FeGa₃ in P4₂/mnm, No. 136, hafnium at the gallium position (Hf_Ga) (2-fold site), 1 in every 24 substituted
functional: DFT (r2SCAN)
remark: doubtful
total spin moment m_s of the cell: 1 Bohr magnetons
max. atomic spin moment m_s: 0.806 Bohr magnetons

CoNi₃Cu₂ in P3m1, No. 156, (112̄0) facet, 3.7 Å thick layer
functional: HISS
work function Φ: 4.25 eV

CoPt₂Ni in R3̄m, No. 166
functional: EAM (force field)
elastic stiffness constant C44: 57.26 GPa
Poisson's ratio (Voigt–Reuss–Hill average): 0.371
polycrystalline longitudinal elastic wave velocity v_l: 4.304 km s⁻¹
transverse sound velocity v_t of the polycrystalline aggregate: 1.948 km s⁻¹
θ_D from elastic constants: 279.7 K

Ga2V2O7 in C2/m, (010) surface, 4.3 Å film
functional: DFT (PBEsol)
work function Φ: 4.39 eV

Mn₄Fe₂Pd₂Co₃Ni in I4mm, No. 107
functional: DFT (r2SCAN)
ρ: 8.386 g/cm³
average nearest-neighbor distance ⟨d_NN⟩: 2.507 angstrom
a-axis length: 4.147 angstrom
lattice parameter c: 17.96 angstrom
average distance between Ni and its 12 nearest neighbours: 2.655 angstrom
average distance between Co and its 12 nearest neighbours: 2.648 angstrom

RhIn2 in I4/mcm, neutral B interstitial, 24-atom cell
functional: r2SCAN+SOC
DOS near E_F (about ±0.4 eV): 0.441 states/eV per atom

Na3ScF6 in P21/c, Cl substituting for F (site 1 of 3), 1 in 24
functional: DFT (r2SCAN)
calculated widest DOS gap near the Fermi level E_F: 6.733 eV
calculated occupied-unoccupied gap: 6.733 eV

MoNiAs in P6̄2m, No. 189
functional: hybrid DFT (HSE06)
DOS near E_F (about ±0.4 eV): 0.511 states/eV per atom

Hf₂O in Pnnm, No. 58, chlorine at the oxygen position (Cl_O), 1 in every 8 substituted
functional: MACE-MPA-0 (machine-learned potential)
substitution energy: 4.90 eV

Al₇InB₂N₄As₆ in Pm, No. 6
functional: TM
remark: doubtful: it includes the strain energy of another functional's geometry
enthalpy of mixing ΔH_mix from the R3m end members In₄BN₂As₃ and Al₄BN₂As₃: -29.80 meV/atom

orthorhombic gersdorffite (NiAsS), (010) facet, 16.8 Å thick layer
functional: BEEF-vdW
remark: doubtful: it includes the strain energy of another functional's geometry
γ_surf: 0.64 J m⁻²

Rb₃RhCl₂F₄ in C2/m, No. 12
functional: hybrid DFT (HSE06)
remark: doubtful: the cell and its end members may not have kept one structure
enthalpy of mixing ΔH_mix from the P3̄m1 end members Rb₃RhCl₆ and Rb₃RhF₆: 4.348 meV/atom